First-principles data

Compound; Space group; Case; Method; Remark; Result
formation of IrH(SiH3)(acac)(cod) from Ir(acac)(cod) and SiH4 by gas-phase oxidative addition; -; acac: acetylacetonate, cod: 1,5-cyclooctadiene; ωB97X-D3(BJ); -; "Ir Hirshfeld charge (first reactant) 0.20 e; reacting Si-H bond distance in reactant 2 1.48 angstrom; Mayer bond order (MBO) of the reactive Si–H bond in the second reactant 0.96; Hirshfeld atomic charge q(Si) in the second reactant 0.29 e"
α-Al2O3 (0001) (hydroxylated, bridging OH: 15.3 nm⁻²); -; Ti atom (bonded to 4 I, and to 3 O of the surface) of intact adsorbed TiI4, coverage 0.73 per nm²; r2SCAN ΔSCF on r2SCAN+rVV10 geometries; "not checked against measurements; less sure, as electrons probably drifted into a level that the hole pulls down; less sure for a transition metal in a compound"; "core-level Ti 2p3/2 binding-energy shift (relative to Ti bonded to 4 I in gaseous titanium tetraiodide) -1.84 eV; final-state (screening) part of the Ti 2p3/2 shift (relative to Ti bonded to 4 I in gaseous titanium tetraiodide) -1.18 eV"
substitutional chlorine impurity (Cl_O) in low-density (4.75 g cm⁻³) amorphous InGaZnO4; -; at an O site originally bonded to Ga at 1.82 Å, In at 2.06 Å, In at 2.11 Å, Fermi level at the conduction band minimum, against ½Cl2 and ½O2; HSE06 (relaxed in HSE06); "a learned potential made the glass; not checked against measurements; one site in one model; the ion has left its site, so it's more like an interstitial near a neutral vacancy"; E_form, charge state -1 2.04 eV
dissociative attachment process e + SnH2(C2H4) → H + SnH(C2H4)⁻ in the gas phase; -; -; PBE0-D3(BJ)//ωB97X-D3(BJ); not checked against measurements; reaction threshold energy from thermochemistry at 0 K 1.19 eV
gas-phase ion-pair formation e⁻ + SiH2(SiMe3) → SiH(SiMe3)⁺ + H⁻ + e⁻; -; -; ωB97M-V//ωB97X-D3(BJ); not checked against measurements; reaction threshold energy from thermochemistry at 0 K 9.67 eV
CHCHCHCHCHO* → CHCCHCHCHO* + H* on Mo(110); -; -; optB88-vdW//rev-vdW-DF2; not checked against measurements; reaction energy with each species adsorbed separately -0.66 eV
an adatom of Fe on free-standing monolayer 2H-MoS2; -; -; r2SCAN+rVV10 + spin-orbit coupling; such values missed their lab check; "trap level E_t − E_v (1-/0) 2.07 eV; trap depth E_c − E_t (1-/0) -0.34 eV; (0/-1) transition level referenced to vacuum -4.05 eV"
platinum monosilicide; #62; unsupported nanowire of diameter 0.46 nm with its axis along [010], made, 4 atoms per repeat, as Pt2Si2, 300 K, current along the wire; DFT (r2SCAN); "not checked against measurements; the relaxation wasn't fully converged; magnetic here, unlike the bulk, perhaps spuriously; functionals differ widely on its moments; its moments gain little, and may vanish with more k-points"; "ballistic conductance 2.73 G₀; specific ballistic conductance G_b/A 1.27 ×10¹⁵ S/m²; ballistic conductance per unit area normalised by its bulk value 2.95; electrical conductivity normalized to the bulk value for the same constant relaxation time 2.80; majority-spin fraction of the ballistic conductance 55 %"